Calculated properties

orthorhombic PtPd₃Ge₂Si₂ (space group #38); GGA-PBEsol; elastic Debye temperature 322.1 K
monoclinic Zr₆ScGa₂O₃ (space group #12); GGA-PBEsol; elastic Debye temperature 356.7 K